{"compound": "TaCu intermetallic", "space_group": "R3̄m", "method": "MACE-MPA-0 (machine-learned potential)", "formation energy per atom [eV per atom]": 0.25}
{"compound": "Si₂GeN₄", "space_group": "Imma", "method": "r2SCAN+D3(BJ)-ATM", "low-frequency dielectric constant": 13.3}
{"compound": "AuCu3-type Pd₃La", "system": "neutral La vacancy (VLa), 32-atom simulation cell", "method": "DFT (PBEsol)", "remark": "doubtful", "DOS within ~0.4 eV of E_F [states/eV per atom]": 0.479}
{"compound": "hafnium zirconium oxide (HfZrO₄)", "space_group": "P2₁/m", "system": "(010) facet, 3.6 Å thick", "method": "PBE0@PBE", "calculated energy gap [eV]": 6.21}